With r²SCAN+rVV10, we obtain for C13H15NO3 [Cc] a C–H nearest-neighbor distance of 1.08 Å, a C–O nearest-neighbor distance of 1.21 Å, a C–N nearest-neighbor distance of 1.38 Å and a distance between nearest carbon atoms of 1.39 Å.